Calculated properties

sapphire (Al₂O₃), nitrogen substitutional on oxygen, charge +2, spin 1/2, about C1 symmetry, nucleus: O with 4 Al at 1.88 to 2.08 Å, 2.52 Å from the atom with the most spin / r²SCAN on HSE06 geometries (remark: in a test radical the isotropic part was over 25% off the all-electron value) / a_iso(¹⁷O) -10.0 MHz / electron–nuclear dipolar coupling constant T for ¹⁷O (A∥ = A_iso + 2T) -8.61 MHz
ZrHfO₄ [Pc, No. 7], aluminum substitutional on zirconium, polar orthorhombic phase, Hf and Zr in alternate (001) planes, charge +1, spin 1, about C1 symmetry, nucleus: O with 1 Al at 2.03 Å and 2 Hf at 2.17 to 2.32 Å, with the most spin, mean of 2 alike / PBEsol on HSE06 geometries (remark: a lower, rearranged state exists) / a_iso(¹⁷O) -12.5 MHz / electron–nuclear dipolar coupling constant T for ¹⁷O (A∥ = A_iso + 2T) -43.4 MHz / electric quadrupole interaction constant eQV_zz/h of O-17 -8.44 MHz / net spin within the atom's Voronoi cell 0.599 electrons
ZnGaInO₄ [P2/m, No. 10], zinc–tin complex (Zn_Ga–Sn_In), Ga and Zn ordered in rows, charge +1, spin 1/2, on the In site with 6 O at a mean 2.19 Å, about Cs symmetry, nucleus: O with 3 Zn at 1.97 to 1.98 Å and 1 Ga at 2.00 Å, 2.61 Å from the atom with the most spin / HSE06 / a_iso(¹⁷O) -11.3 MHz / electron–nuclear dipolar coupling constant T for ¹⁷O (A∥ = A_iso + 2T) -14.3 MHz / electric quadrupole interaction constant eQV_zz/h of O-17 -1.99 MHz / quadrupole asymmetry parameter 0.46 / net spin within the atom's Voronoi cell 0.081 electrons / local s-channel spin population (PAW-sphere projection) 0.002 electrons
hexagonal La₂O₃, vacancy–vacancy complex (v_O–v_O), charge -3, spin 3/2, on the O site with 4 La at a mean 2.39 Å and the O site with 4 La at a mean 2.39 Å, about C2h symmetry, nucleus: O with 4 La at 2.35 to 2.45 Å, 4.59 Å from the atom with the most spin, mean of 2 alike / HSE06 (remark: the ground state is unsure) / a_iso(¹⁷O) -0.76 MHz / electron–nuclear dipolar coupling constant T for ¹⁷O (A∥ = A_iso + 2T) -0.84 MHz / net spin within the atom's Voronoi cell 0.041 electrons / atomic p spin population ρp (PAW sphere) 0.011 electrons
monoclinic HfO2 [P21/c], S on O's site, charge +1, spin 1/2, on the O site with 3 Hf at a mean 2.08 Å, about C1 symmetry, nucleus: O with 3 Hf at 2.06 to 2.15 Å, 3.0 Å from the atom with the most spin / HSE06 (remark: this charge is never the stable one) / a_iso(¹⁷O) -6.87 MHz / electron–nuclear dipolar coupling constant T for ¹⁷O (A∥ = A_iso + 2T) -4.12 MHz / electric quadrupole interaction constant eQV_zz/h of O-17 1.92 MHz / quadrupole asymmetry parameter 0.48 / net spin within the atom's Voronoi cell 0.027 electrons / local s-channel spin population (PAW-sphere projection) 0.001 electrons
α-quartz SiO2 [P3221], F on O's site next to Mg on Si's site, charge 0, spin 1/2, about C1 symmetry, nucleus: O with 1 Si at 1.57 Å and 1 Mg at 1.82 Å, 2.97 Å from the atom with the most spin / PBEsol on HSE06 geometries (remark: HSE06, which gave the structure, may spread the hole too far) / a_iso(¹⁷O) -5.75 MHz / electron–nuclear dipolar coupling constant T for ¹⁷O (A∥ = A_iso + 2T) -19.8 MHz / electric quadrupole interaction constant eQV_zz/h of O-17 -1.65 MHz / net spin within the atom's Voronoi cell 0.137 electrons
anatase TiO₂, iron substitutional on titanium, charge +1, spin 3/2, about D2d symmetry, nucleus: O with 3 Ti at 1.93 to 1.98 Å, 3.87 Å from the atom with the most spin, mean of 8 alike / HSE06 (remark: a lower, rearranged state exists) / a_iso(¹⁷O) -0.18 MHz / electron–nuclear dipolar coupling constant T for ¹⁷O (A∥ = A_iso + 2T) -0.27 MHz / electric quadrupole interaction constant eQV_zz/h of O-17 -1.27 MHz / quadrupole asymmetry parameter 0.56 / net spin within the atom's Voronoi cell 0.002 electrons / atomic p spin population ρp (PAW sphere) 0.002 electrons
monoclinic Ga₂O₃, oxygen–oxygen complex (Oᵢ–Oᵢ), charge +1, spin 1/2, about C1 symmetry, nucleus: O with 1 O at 1.43 Å and 2 Ga at 1.89 to 1.94 Å, 2.46 Å from the atom with the most spin / PBEsol on HSE06 geometries (remark: this charge is never the stable one) / a_iso(¹⁷O) -2.36 MHz / electron–nuclear dipolar coupling constant T for ¹⁷O (A∥ = A_iso + 2T) -7.58 MHz / electric quadrupole interaction constant eQV_zz/h of O-17 -14.7 MHz / net spin within the atom's Voronoi cell 0.039 electrons
HfSiO₄ [I4₁/amd, No. 141], phosphorus substitutional on silicon, charge 0, spin 1/2, about C2 symmetry, nucleus: O with 1 P at 1.68 Å and 2 Hf at 2.12 to 2.17 Å, 1.68 Å from the atom with the most spin, mean of 2 alike / PBEsol on HSE06 geometries (remark: this charge is never the stable one) / a_iso(¹⁷O) -136 MHz / electron–nuclear dipolar coupling constant T for ¹⁷O (A∥ = A_iso + 2T) -24.7 MHz / electric quadrupole interaction constant eQV_zz/h of O-17 -3.95 MHz / net spin within the atom's Voronoi cell 0.162 electrons
ZnO, carbon substitutional on oxygen, charge +1, spin 3/2, about C3v symmetry, nucleus: O with 4 Zn at 1.93 to 2.00 Å, 3.22 Å from the atom with the most spin, mean of 9 alike / DD-PBE0 on HSE06 geometries (remark: this charge is never the stable one) / a_iso(¹⁷O) -3.43 MHz / electron–nuclear dipolar coupling constant T for ¹⁷O (A∥ = A_iso + 2T) -2.66 MHz / electric quadrupole interaction constant eQV_zz/h of O-17 -0.65 MHz / net spin within the atom's Voronoi cell 0.042 electrons
m-ZrO₂, iron substitutional on zirconium, charge +2, spin 3, about C1 symmetry, nucleus: O with 1 Fe at 1.85 Å and 2 Zr at 2.11 Å, 1.85 Å from the atom with the most spin / PBEsol on HSE06 geometries (remark: not a gapped ground state in this method) / a_iso(¹⁷O) -1.83 MHz / electron–nuclear dipolar coupling constant T for ¹⁷O (A∥ = A_iso + 2T) 2.02 MHz / electric quadrupole interaction constant eQV_zz/h of O-17 -3.52 MHz / net spin within the atom's Voronoi cell 0.106 electrons
Si2N2O [Cmc21], B on Si's site, charge +1, spin 1, about C1 symmetry, nucleus: O with 2 Si at 1.61 to 1.65 Å, 2.68 Å from the atom with the most spin / PBEsol on HSE06 geometries / a_iso(¹⁷O) -4.48 MHz / electron–nuclear dipolar coupling constant T for ¹⁷O (A∥ = A_iso + 2T) -2.84 MHz / electric quadrupole interaction constant eQV_zz/h of O-17 -4.80 MHz / net spin within the atom's Voronoi cell 0.034 electrons